First-principles data

We ran HSE06 ΔSCF on r2SCAN+rVV10 geometries on a surface Mg atom (bonded to 5 O, and to Cl of the adsorbate; level with the adsorbate-free surface's top heavy atom; one of 2 alike) beside intact adsorbed AlCl3 on pristine MgO (100) facet (coverage 0.71 per nm²) (remark: its lab check passed, but had no case like this) and found that its Mg 2p3/2 BE shift from the substrate signal is 0.82 eV.